Relaxed structures from a DFT study of Hf on Si's site next to a vacancy of N in Si3N4 (P63/m)

They can include metastable forms and reference structures, such as a clean host or a free molecule. Learned potentials proposed many of the starting structures, and made any amorphous part.

A periodic cell (HfN95Si71, charge -2, net moment 1 μB), relaxed in HSE06:
167
Lattice="0 -13.173 0 11.4082 -6.5865 0 -3.8027 6.5865 11.6245" pbc="T T T"
N 8.624 -15.351 0.728
Si 5.394 -14.701 0.72
Si 10.027 -14.332 0.727
N 5.219 -12.974 0.722
N 1.373 -11.197 0.681
N 8.967 -11.218 0.727
Si -0.212 -10.494 0.705
Si 7.388 -10.501 0.732
N 0.005 -8.779 0.727
Si 1.601 -8.11 0.728
Si 9.196 -8.111 0.723
N 1.402 -6.387 0.732
N 9.035 -6.384 0.724
Si 3.583 -3.916 0.748
N 1.01 -2.184 0.705
N 3.8 -2.2 0.702
Si 2.416 -1.167 0.675
N 4.828 -8.793 0.759
N 7.613 -8.796 0.773
Si 6.225 -7.762 0.8
N 5.164 -4.609 0.831
N 10.375 -17.573 2.15
N 2.389 -13.392 2.104
Si 2.204 -11.67 2.12
Si 7.813 -15.856 2.176
N 6.234 -15.145 2.172
N 9.993 -13.383 2.179
Si 5.182 -12.029 2.177
Si 9.81 -11.66 2.172
N 3.797 -10.996 2.17
N 6.583 -11.004 2.185
Si 4.012 -9.28 2.196
N 2.433 -8.556 2.185
N 10.034 -8.562 2.176
Si 1.374 -5.437 2.186
Si 8.984 -5.436 2.171
Si 6.007 -5.083 2.242
N -0.009 -4.403 2.16
N 2.768 -4.415 2.199
N 7.601 -4.4 2.205
Si 0.207 -2.687 2.162
N 6.198 -6.806 2.251
N 1.358 -11.193 3.529
N 8.616 -15.346 3.628
Si 5.394 -14.7 3.627
Si 10.021 -14.331 3.631
N 5.23 -12.974 3.626
N 8.98 -11.202 3.622
Si -0.221 -10.496 3.603
Si 7.393 -10.498 3.634
N -0.003 -8.778 3.626
Si 1.592 -8.111 3.637
Si 9.204 -8.111 3.633
N 1.408 -6.385 3.638
N 9.018 -6.385 3.626
Si 3.586 -3.916 3.645
N 1.025 -2.205 3.598
N 3.81 -2.211 3.584
Si 2.423 -1.176 3.555
N 4.821 -8.777 3.651
N 7.611 -8.786 3.655
Si 6.223 -7.754 3.679
N 5.163 -4.631 3.678
N 2.397 -0.208 4.922
Si 2.189 -11.677 4.978
N -1.092 2.228 5.036
Si 5.188 -12.019 5.083
N 3.798 -10.989 5.059
N 6.591 -10.985 5.084
Si 4.009 -9.277 5.102
N 2.431 -8.549 5.087
N -1.422 -6.785 5.074
N 6.202 -6.791 5.118
Si 1.388 -5.433 5.093
Si 8.968 -5.427 5.073
Si -1.579 -5.057 5.069
Si 5.994 -5.067 5.124
N 0.01 -4.395 5.063
N 2.782 -4.407 5.096
N 7.584 -4.396 5.096
Si 0.241 -2.672 5.083
Si 7.808 -2.682 5.08
N -1.358 -1.968 5.078
N 6.226 -1.986 5.075
N 1.287 -11.174 6.297
N 8.614 -15.343 6.532
N 5.306 -12.966 6.519
N 9.009 -11.179 6.515
Si -0.226 -10.482 6.481
Si 7.417 -10.493 6.533
N -0.019 -8.759 6.531
N 7.624 -8.772 6.546
N 4.824 -8.742 6.541
Si 1.587 -8.118 6.544
Si 9.222 -8.1 6.538
Si -1.394 -7.728 6.529
N 1.418 -6.382 6.545
N 9.029 -6.372 6.532
Si 3.575 -3.853 6.546
N 1.047 -2.185 6.515
N 3.793 -2.155 6.504
Si 5.382 -1.517 6.53
Si 2.411 -0.988 6.541
Si 6.234 -7.742 6.561
N 5.159 -4.606 6.564
Si 5.227 -12.028 7.988
N 6.665 -11.02 7.983
N 3.946 -10.949 7.998
Si 4.033 -9.274 7.999
N 2.429 -8.575 7.992
N -1.427 -6.771 7.973
N 6.205 -6.784 8.008
Si 1.394 -5.419 7.993
Si 6.006 -5.056 8.006
Si -1.571 -5.039 7.973
N 0.018 -4.375 7.984
N 2.783 -4.385 7.999
N 7.612 -4.393 7.992
Si 7.802 -2.673 7.982
Si 0.264 -2.643 7.99
N -1.349 -1.954 7.992
N 6.218 -1.985 7.987
Si -2.399 1.163 7.991
Hf 2.167 1.181 7.991
N -0.98 2.169 7.989
Si 7.416 -10.491 9.432
N -0.018 -8.762 9.432
N 7.623 -8.771 9.449
Si 1.588 -8.119 9.44
Si -1.394 -7.731 9.416
N 1.42 -6.383 9.439
N -2.4 -4.591 9.429
N 5.158 -4.608 9.45
Si -2.186 -1.513 9.446
Si 5.381 -1.517 9.444
Si 2.41 -0.988 9.439
N -2.382 0.214 9.449
N -2.794 4.414 9.431
N 4.825 -8.739 9.458
Si 6.234 -7.739 9.455
Si 3.575 -3.853 9.452
N 1.047 -2.186 9.466
N 3.792 -2.154 9.478
N 5.308 0.208 9.457
Si -0.224 2.689 9.496
N 1.29 2 9.685
Si 5.189 -12.016 10.891
N 3.801 -10.984 10.936
N 6.588 -10.977 10.88
Si 4.012 -9.273 10.896
N 2.433 -8.55 10.896
N -1.421 -6.788 10.863
N 6.201 -6.789 10.906
Si 1.39 -5.435 10.893
Si -1.578 -5.06 10.871
Si 5.992 -5.066 10.894
N 0.011 -4.397 10.902
N 2.785 -4.408 10.904
N 7.581 -4.397 10.889
Si 0.241 -2.674 10.898
Si 7.806 -2.684 10.883
N -1.357 -1.967 10.906
N 6.223 -1.987 10.899
Si -2.443 1.159 10.908
N -1.09 2.22 10.939
Si 2.191 1.498 11.006
N 2.398 -0.207 11.057
